NaNbO<sub>3</sub>/CaHfO<sub>3</sub> on SrTiO<sub>3</sub>(001); a dielectric-dependent hybrid + SOC (remark: this method failed a lab check: barrier for electrons); conduction band lineup (CaHfO<sub>3</sub> measured from NaNbO<sub>3</sub>) 3.027 eV
Ga<sub>0.9375</sub>Al<sub>0.0625</sub>N/Ga<sub>0.6875</sub>In<sub>0.3125</sub>N on ZnO(0001); HSE06 + SOC; conduction band lineup (Ga0.6875In0.3125N measured from Ga0.9375Al0.0625N) -0.811 eV; computed energy gap of Ga0.9375Al0.0625N 3.141 eV; computed energy gap of Ga0.6875In0.3125N 1.977 eV
InP<sub>0.9375</sub>As<sub>0.0625</sub>/Ga<sub>0.5</sub>In<sub>0.5</sub>As on InP(001); HSE06 + SOC; conduction band lineup (Ga0.5In0.5As measured from InP0.9375As0.0625) -0.263 eV; valence band lineup (InP0.9375As0.0625 measured from Ga0.5In0.5As) -0.394 eV; computed energy gap of InP0.9375As0.0625 1.309 eV; computed energy gap of Ga0.5In0.5As 0.652 eV
PbZr0.25Hf0.75O3/BaTiO3 on BaTiO3(001); a dielectric-dependent hybrid + SOC (remark: this method failed a lab check: barrier for electrons); conduction band lineup (BaTiO<sub>3</sub> measured from PbZr<sub>0.25</sub>Hf<sub>0.75</sub>O<sub>3</sub>) -0.241 eV
In<sub>0.125</sub>Al<sub>0.0625</sub>Ga<sub>0.8125</sub>As/In<sub>0.1875</sub>Ga<sub>0.8125</sub>As<sub>0.875</sub>Sb<sub>0.125</sub> on InP(001); HSE06 + SOC; conduction band lineup (In<sub>0.1875</sub>Ga<sub>0.8125</sub>As<sub>0.875</sub>Sb<sub>0.125</sub> measured from In<sub>0.125</sub>Al<sub>0.0625</sub>Ga<sub>0.8125</sub>As) -0.066 eV; valence band lineup (In<sub>0.125</sub>Al<sub>0.0625</sub>Ga<sub>0.8125</sub>As measured from In<sub>0.1875</sub>Ga<sub>0.8125</sub>As<sub>0.875</sub>Sb<sub>0.125</sub>) -0.077 eV; computed energy gap of In<sub>0.125</sub>Al<sub>0.0625</sub>Ga<sub>0.8125</sub>As 0.720 eV; computed energy gap of In<sub>0.1875</sub>Ga<sub>0.8125</sub>As<sub>0.875</sub>Sb<sub>0.125</sub> 0.577 eV
In<sub>0.8125</sub>Al<sub>0.1875</sub>As<sub>0.5</sub>P<sub>0.5</sub>/InP<sub>0.4375</sub>As<sub>0.5625</sub> on InP(001); HSE06 + SOC; conduction band lineup (InP0.4375As0.5625 measured from In0.8125Al0.1875As0.5P0.5) -0.286 eV; valence band lineup (In0.8125Al0.1875As0.5P0.5 measured from InP0.4375As0.5625) -0.193 eV; computed energy gap of In<sub>0.8125</sub>Al<sub>0.1875</sub>As<sub>0.5</sub>P<sub>0.5</sub> 1.245 eV; computed energy gap of InP0.4375As0.5625 0.767 eV
Al<sub>0.375</sub>Ga<sub>0.625</sub>P<sub>0.625</sub>Sb<sub>0.375</sub>/In<sub>0.1875</sub>Al<sub>0.75</sub>Ga<sub>0.0625</sub>As on GaAs<sub>0.625</sub>Sb<sub>0.375</sub>(001); HSE06 + SOC; conduction band lineup (In<sub>0.1875</sub>Al<sub>0.75</sub>Ga<sub>0.0625</sub>As measured from Al<sub>0.375</sub>Ga<sub>0.625</sub>P<sub>0.625</sub>Sb<sub>0.375</sub>) 0.088 eV; valence band lineup (Al<sub>0.375</sub>Ga<sub>0.625</sub>P<sub>0.625</sub>Sb<sub>0.375</sub> measured from In<sub>0.1875</sub>Al<sub>0.75</sub>Ga<sub>0.0625</sub>As) 0.441 eV; computed energy gap of Al<sub>0.375</sub>Ga<sub>0.625</sub>P<sub>0.625</sub>Sb<sub>0.375</sub> 1.288 eV; computed energy gap of In<sub>0.1875</sub>Al<sub>0.75</sub>Ga<sub>0.0625</sub>As 1.818 eV
β-Al0.5In0.25Ga1.25O3/β-Al0.5In0.5GaO3 on β-Ga2O3(001); a dielectric-dependent hybrid + SOC; conduction band lineup (β-Al<sub>0.5</sub>In<sub>0.5</sub>GaO<sub>3</sub> measured from β-Al<sub>0.5</sub>In<sub>0.25</sub>Ga<sub>1.25</sub>O<sub>3</sub>) -0.206 eV; computed energy gap of β-Al<sub>0.5</sub>In<sub>0.25</sub>Ga<sub>1.25</sub>O<sub>3</sub> 5.159 eV; computed energy gap of β-Al<sub>0.5</sub>In<sub>0.5</sub>GaO<sub>3</sub> 4.815 eV
Al0.875In0.125Sb/GaSb0.9375As0.0625 on Al0.875In0.125Sb(001); HSE06 + SOC; conduction band lineup (GaSb0.9375As0.0625 measured from Al0.875In0.125Sb) -0.767 eV; valence band lineup (Al0.875In0.125Sb measured from GaSb0.9375As0.0625) -0.454 eV; computed energy gap of Al0.875In0.125Sb 1.489 eV; computed energy gap of GaSb0.9375As0.0625 0.268 eV
YScO3/AgTaO3 on SrTiO3(001); a dielectric-dependent hybrid + SOC (remark: this method failed a lab check: barrier for electrons); conduction band lineup (AgTaO<sub>3</sub> measured from YScO<sub>3</sub>) -2.860 eV
InSb/Mg<sub>0.5625</sub>Hg<sub>0.4375</sub>Te on InSb(110); HSE06 + SOC (remark: this method failed a lab check: barrier for electrons); conduction band lineup (Mg0.5625Hg0.4375Te measured from InSb) 0.421 eV
GaN/Al<sub>0.8125</sub>In<sub>0.1875</sub>N on GaN(0001); HSE06 + SOC; conduction band lineup (Al0.8125In0.1875N measured from GaN) 0.309 eV; computed energy gap of GaN 3.223 eV; computed energy gap of Al0.8125In0.1875N 3.668 eV
InSb<sub>0.5</sub>P<sub>0.5</sub>/Ga<sub>0.375</sub>Al<sub>0.625</sub>Sb on GaSb(110); HSE06 + SOC; conduction band lineup (Ga0.375Al0.625Sb measured from InSb0.5P0.5) 0.840 eV; valence band lineup (InSb0.5P0.5 measured from Ga0.375Al0.625Sb) -0.099 eV; computed energy gap of InSb0.5P0.5 0.521 eV; computed energy gap of Ga0.375Al0.625Sb 1.261 eV
In0.8125Ga0.1875As0.1875P0.8125/Ga0.0625In0.9375P on Ga0.0625In0.9375P(001); HSE06 + SOC; conduction band lineup (Ga0.0625In0.9375P measured from In0.8125Ga0.1875As0.1875P0.8125) 0.060 eV; valence band lineup (In0.8125Ga0.1875As0.1875P0.8125 measured from Ga0.0625In0.9375P) 0.108 eV; computed energy gap of In<sub>0.8125</sub>Ga<sub>0.1875</sub>As<sub>0.1875</sub>P<sub>0.8125</sub> 1.244 eV; computed energy gap of Ga0.0625In0.9375P 1.412 eV
Sn<sub>0.0625</sub>Si<sub>0.9375</sub>/Ge<sub>0.1875</sub>Si<sub>0.8125</sub> on Si(001); HSE06 + SOC; conduction band lineup (Ge0.1875Si0.8125 measured from Sn0.0625Si0.9375) 0.076 eV; valence band lineup (Sn0.0625Si0.9375 measured from Ge0.1875Si0.8125) 0.059 eV; computed energy gap of Sn0.0625Si0.9375 0.846 eV; computed energy gap of Ge0.1875Si0.8125 0.980 eV
Si0.125Ge0.875/Si on Ge(001); HSE06 + SOC; conduction band lineup (Si measured from Si<sub>0.125</sub>Ge<sub>0.875</sub>) -0.789 eV; valence band lineup (Si<sub>0.125</sub>Ge<sub>0.875</sub> measured from Si) 0.446 eV; computed energy gap of Si<sub>0.125</sub>Ge<sub>0.875</sub> 0.811 eV; computed energy gap of Si 0.469 eV
Ga0.0625In0.9375Sb/In0.6875Al0.3125P0.1875Sb0.8125 on Ga0.0625In0.9375Sb(001); HSE06 + SOC; conduction band lineup (In0.6875Al0.3125P0.1875Sb0.8125 measured from Ga0.0625In0.9375Sb) 0.193 eV; valence band lineup (Ga0.0625In0.9375Sb measured from In0.6875Al0.3125P0.1875Sb0.8125) 0.068 eV; computed energy gap of Ga0.0625In0.9375Sb 0.063 eV; computed energy gap of In<sub>0.6875</sub>Al<sub>0.3125</sub>P<sub>0.1875</sub>Sb<sub>0.8125</sub> 0.324 eV
MgTe<sub>0.125</sub>S<sub>0.875</sub>/Ga<sub>0.75</sub>In<sub>0.25</sub>As on GaAs(110); HSE06 + SOC (remark: this method failed a lab check: barrier for electrons); conduction band lineup (Ga0.75In0.25As measured from MgTe0.125S0.875) -0.694 eV
ZnTe0.375S0.625/Zn0.3125Mg0.6875S0.75Se0.25 on ZnTe0.375S0.625(001); HSE06 + SOC; conduction band lineup (Zn0.3125Mg0.6875S0.75Se0.25 measured from ZnTe0.375S0.625) 0.137 eV; valence band lineup (ZnTe0.375S0.625 measured from Zn0.3125Mg0.6875S0.75Se0.25) 1.461 eV; computed energy gap of ZnTe0.375S0.625 2.031 eV; computed energy gap of Zn<sub>0.3125</sub>Mg<sub>0.6875</sub>S<sub>0.75</sub>Se<sub>0.25</sub> 3.629 eV
Ge<sub>0.0625</sub>Si<sub>0.9375</sub>/Ge<sub>0.1875</sub>Si<sub>0.8125</sub> on Si<sub>0.75</sub>Ge<sub>0.25</sub>(001); HSE06 + SOC; conduction band lineup (Ge0.1875Si0.8125 measured from Ge0.0625Si0.9375) 0.098 eV; valence band lineup (Ge0.0625Si0.9375 measured from Ge0.1875Si0.8125) -0.069 eV; computed energy gap of Ge0.0625Si0.9375 0.978 eV; computed energy gap of Ge0.1875Si0.8125 1.007 eV
InP<sub>0.375</sub>As<sub>0.625</sub>/Al<sub>0.125</sub>In<sub>0.875</sub>As on AlP<sub>0.3125</sub>Sb<sub>0.6875</sub>(110); HSE06 + SOC; conduction band lineup (Al0.125In0.875As measured from InP0.375As0.625) 0.009 eV; valence band lineup (InP0.375As0.625 measured from Al0.125In0.875As) -0.109 eV; computed energy gap of InP0.375As0.625 0.712 eV; computed energy gap of Al0.125In0.875As 0.612 eV
β-Al<sub>0.75</sub>In<sub>0.5</sub>Ga<sub>0.75</sub>O<sub>3</sub>/β-Al<sub>1.25</sub>In<sub>0.25</sub>Ga<sub>0.5</sub>O<sub>3</sub> on β-Ga<sub>2</sub>O<sub>3</sub>(001); a dielectric-dependent hybrid + SOC; conduction band lineup (β-Al<sub>1.25</sub>In<sub>0.25</sub>Ga<sub>0.5</sub>O<sub>3</sub> measured from β-Al<sub>0.75</sub>In<sub>0.5</sub>Ga<sub>0.75</sub>O<sub>3</sub>) 0.589 eV; computed energy gap of β-Al<sub>0.75</sub>In<sub>0.5</sub>Ga<sub>0.75</sub>O<sub>3</sub> 4.990 eV; computed energy gap of β-Al<sub>1.25</sub>In<sub>0.25</sub>Ga<sub>0.5</sub>O<sub>3</sub> 5.923 eV
AlAs0.4375P0.5625/GaAs on GaAs(001); HSE06 + SOC; conduction band lineup (GaAs measured from AlAs<sub>0.4375</sub>P<sub>0.5625</sub>) 0.166 eV; valence band lineup (AlAs<sub>0.4375</sub>P<sub>0.5625</sub> measured from GaAs) -0.764 eV; computed energy gap of AlAs<sub>0.4375</sub>P<sub>0.5625</sub> 1.902 eV; computed energy gap of GaAs 1.304 eV
In0.125Al0.375Ga0.5N/GaN on GaN(0001); HSE06 + SOC; conduction band lineup (GaN measured from In<sub>0.125</sub>Al<sub>0.375</sub>Ga<sub>0.5</sub>N) -0.049 eV; computed energy gap of GaN 3.223 eV
Ge<sub>0.53125</sub>Si<sub>0.46875</sub>/Ge<sub>0.40625</sub>Si<sub>0.59375</sub> on Ge(001); HSE06 + SOC; conduction band lineup (Ge0.40625Si0.59375 measured from Ge0.53125Si0.46875) -0.123 eV; valence band lineup (Ge0.53125Si0.46875 measured from Ge0.40625Si0.59375) 0.056 eV; computed energy gap of Ge0.53125Si0.46875 0.681 eV; computed energy gap of Ge0.40625Si0.59375 0.614 eV
KTaO<sub>3</sub>/Pb<sub>0.5</sub>Ba<sub>0.5</sub>SnO<sub>3</sub> on KTaO<sub>3</sub>(001); a dielectric-dependent hybrid + SOC (remark: this method failed a lab check: barrier for electrons); conduction band lineup (Pb0.5Ba0.5SnO3 measured from KTaO3) -0.316 eV
SrSn0.5Zr0.5O3/KTaO3 on SrSn0.5Zr0.5O3(001); a dielectric-dependent hybrid + SOC (remark: this method failed a lab check: barrier for electrons); conduction band lineup (KTaO3 measured from SrSn0.5Zr0.5O3) -2.446 eV
Cd<sub>0.0625</sub>Zn<sub>0.9375</sub>Te/InAs on InAs(110); HSE06 + SOC (remark: this method failed a lab check: barrier for electrons); conduction band lineup (InAs measured from Cd0.0625Zn0.9375Te) -1.519 eV
KTaO3/Ba0.5Ca0.5SnO3 on SrZr0.5Sn0.5O3(001); a dielectric-dependent hybrid + SOC (remark: this method failed a lab check: barrier for electrons); conduction band lineup (Ba<sub>0.5</sub>Ca<sub>0.5</sub>SnO<sub>3</sub> measured from KTaO<sub>3</sub>) -0.255 eV
In<sub>0.1875</sub>Ga<sub>0.8125</sub>As<sub>0.75</sub>P<sub>0.25</sub>/Ga<sub>0.1875</sub>Al<sub>0.8125</sub>As on GaAs(001); HSE06 + SOC; conduction band lineup (Ga0.1875Al0.8125As measured from In0.1875Ga0.8125As0.75P0.25) 0.251 eV; valence band lineup (In0.1875Ga0.8125As0.75P0.25 measured from Ga0.1875Al0.8125As) 0.402 eV; computed energy gap of In<sub>0.1875</sub>Ga<sub>0.8125</sub>As<sub>0.75</sub>P<sub>0.25</sub> 1.314 eV; computed energy gap of Ga0.1875Al0.8125As 1.967 eV
Pb<sub>0.5</sub>Sr<sub>0.5</sub>TiO<sub>3</sub>/KSb<sub>0.75</sub>Nb<sub>0.25</sub>O<sub>3</sub> on PbTiO<sub>3</sub>(001); a dielectric-dependent hybrid + SOC (remark: this method failed a lab check: barrier for electrons); conduction band lineup (KSb0.75Nb0.25O3 measured from Pb0.5Sr0.5TiO3) -0.861 eV
ZnTe<sub>0.75</sub>S<sub>0.25</sub>/Hg<sub>0.125</sub>Cd<sub>0.875</sub>S<sub>0.9375</sub>Te<sub>0.0625</sub> on InP(001); HSE06 + SOC; conduction band lineup (Hg0.125Cd0.875S0.9375Te0.0625 measured from ZnTe0.75S0.25) -1.167 eV; valence band lineup (ZnTe0.75S0.25 measured from Hg0.125Cd0.875S0.9375Te0.0625) 0.921 eV; computed energy gap of ZnTe0.75S0.25 1.821 eV; computed energy gap of Hg<sub>0.125</sub>Cd<sub>0.875</sub>S<sub>0.9375</sub>Te<sub>0.0625</sub> 1.574 eV